[PBE0-D3(BJ)//ωB97X-D3(BJ)] the gas-phase ion-pair formation e⁻ + CF3O → CF3⁺ + O⁻ + e⁻, parent molecule: trifluoromethoxy radical (remark: not checked against measurements): thermodynamic threshold energy at 0 K = 11.89 eV
[CCSD(T)//ωB97X-D3(BJ)] gas-phase dissociative electron attachment e⁻ + Si(allyl)Cl3 → Si(allyl)Cl2 + Cl⁻ (remark: not checked against measurements): thermodynamic threshold energy at 0 K = 1.26 eV
[B2GP-PLYP-D3(BJ)//ωB97X-D3(BJ)] gas-phase dissociative ionization e⁻ + Ni(dmamp) → Ni⁺ + dmamp + 2 e⁻, dmamp: 1-dimethylamino-2-methyl-2-propoxo (remark: not checked against measurements; the double hybrid and the other functionals disagree; spin-contaminated; an electronic state is unsure): thermodynamic threshold energy at 0 K = 10.44 eV
[ωB97M-V//ωB97X-D3(BJ)] GaH₃⁻ + NH₃ channel of dissociative attachment to GaH₃(NH₃) in the gas phase (remark: not checked against measurements): thermodynamic threshold energy at 0 K = 0.55 eV